Simulation summary

HSE06 run on an N vacancy near the interface of Si3N4 on GaN(1-100), 3.4 Å into the GaN from interface 2, at a site bonded to 4 Ga (remark: one site in one model) finished: total spin moment in charge state +1 = 0.00 μB, minimum gallium–gallium separation across the vacancy in the +1 charge state = 3.15 Å
HSE06 run on O vacancy near the interface of nitrided SiO2 on 4H-SiC(11-20), a-SiO2 side, 2.0 Å from interface 1, site with 2 Si nearest neighbors (remark: one site in one model) finished: total spin moment in charge state 0 = 0.00 μB, minimum silicon–silicon separation across the vacancy in the 0 charge state = 2.43 Å
HSE06 run on nitrogen substituting for oxygen together with added hydrogen near the amorphous Al2O3/amorphous InGaZnO4 interface, d_int = 0.2 Å (in a-InGaZnO4, from interface #1) (remark: one site in one model; the passivant doesn't stay bonded at the defect; its depth differs with its charge) finished: total spin moment in charge state +5 = 1 μB, Hirshfeld spin moment of the N atom carrying the most spin, charge state +5 = 0.55 μB
HSE06 run on interstitial hydrogen close to the interface between Al2SiO5 and GaN(0001), 2.4 Å into the GaN from interface 2, the N face, (000-1), of GaN against Al2SiO5, bonded to 1 Ga + 1 N at charge +1, bonded to 2 Ga at charge -1 (remark: one site in one model) finished: total spin moment in charge state -1 = 0.00 μB, shortest bond length of the H atom, to Ga, charge state -1 = 1.723 Å, IAO atomic charge of H for the defect in charge state -1 = -0.23 e
HSE06 run on an As vacancy with added 2 H near the interface of Al2O3 on As-terminated In0.5Ga0.5As(001), 1.1 Å into the In0.5Ga0.5As from interface 1, the upper As-terminated (001) face of In0.5Ga0.5As against Al2O3 (remark: one site in one model; the passivant doesn't stay bonded at the defect; its depth differs with its charge) finished: total spin moment in charge state +2 = 1 μB, Hirshfeld spin moment of the Ga atom carrying the most spin, charge state +2 = 0.42 μB
rev-vdW-DF2 on r2SCAN+rVV10 geometries run on one S atom on defective freestanding ML h-BN (single V_B), in the landing configuration finished: M_tot (spin) = 1 μB
HSE06 run on HfO2/Si(001) interface with Sb substituting the Si of a dangling bond backed by two Si and one O, at a depth of 0.6 Å in Si, measured from interface 2 between its lower (001) face and HfO2 (remark: one site in one model) finished: total spin moment in charge state 0 = 0.00 μB, shortest bond length of the Sb atom, to O, charge state 0 = 1.975 Å, IAO atomic charge of Sb for the defect in charge state 0 = 0.61 e
HSE06 run on V_O–2F complex near the o-Hf0.5Zr0.5O2(100)/a-Al2O3 interface, d_int = 0.7 Å (in a-Al2O3, from interface #1) (remark: one site in one model) finished: total spin moment in charge state +1 = 1 μB, Hirshfeld spin moment of the O atom carrying the most spin, charge state +1 = 0.70 μB
HSE06 run on Hf-site Si near the a-HfO2/a-InGaZn4O7 interface, a-HfO2 side, 1.2 Å from interface 1, site with 5 O nearest neighbors (remark: one site in one model) finished: total spin moment in charge state 0 = 0.00 μB, shortest bond length of the Si atom, to O, charge state 0 = 1.629 Å, IAO atomic charge of Si for the defect in charge state 0 = 1.69 e
HSE06 run on interstitial O near the a-ZrO2/a-Al2O3 interface, interface 2, 0.2 Å into a-Al2O3, bonds to 1 Al + 1 O + 2 Zr (q = 0) and to 1 Al + 2 Zr (q = -2) (remark: one site in one model) finished: total spin moment in charge state 0 = 0.00 μB, closest-neighbor bond length of the O atom, to another O, charge state 0 = 1.443 Å, IAO atomic charge of O for the defect in charge state 0 = -0.42 e
HSE06 run on intralayer Co interstitial in free-standing monolayer InSe (remark: may be a broken-symmetry spin state; such sites, shapes and spins missed their lab check) finished: overall spin moment when the charge is -1 = 0.0 μB
r²SCAN run on an extra W atom in amorphous SiOₓ with x = 1.5, charge +1, mean over cells' lowest sites (remark: the glass is a bond-switching model) finished: total spin moment of the cell = 2 μB
HSE06 run on oxygen vacancy with 2 incorporated hydrogen atoms near the interface of amorphous SiO2 on amorphous InGaZnO4, d_int = 5.6 Å (in a-SiO2, from interface #2) (remark: one site in one model; the passivant doesn't stay bonded at the defect; its depth differs with its charge) finished: total spin moment in charge state +4 = 0.00 μB
HSE06 run on Co_Mo+V_Se defect complex in free-standing 2H-MoSe2 single layer (remark: the spin is unsure; may be a broken-symmetry spin state; such sites, shapes and spins missed their lab check) finished: overall spin moment when the charge is -1 = 0.0 μB
HSE06 run on V_O+NH defect near the interface of a-SiO2 on β-Ga2O3(-201), depth 1.0 Å in β-Ga2O3 (from interface 1) (remark: one site in one model; the passivant doesn't stay bonded at the defect) finished: total spin moment in charge state +3 = 1 μB, Hirshfeld spin moment of the N atom carrying the most spin, charge state +3 = 0.55 μB
HSE06 run on O-for-N substitution at a threefold N bonded to two Ga and one Al, close to the interface between Si3N4 and the polar faces of Al0.25Ga0.75N, 1.1 Å into the Al0.25Ga0.75N from its (000-1) nitrogen-face interface with Si3N4 (interface 2) (remark: one site in one model) finished: total spin moment in charge state 0 = 0.00 μB, shortest bond length of the O atom, to Al, charge state 0 = 1.826 Å, IAO atomic charge of O for the defect in charge state 0 = -0.79 e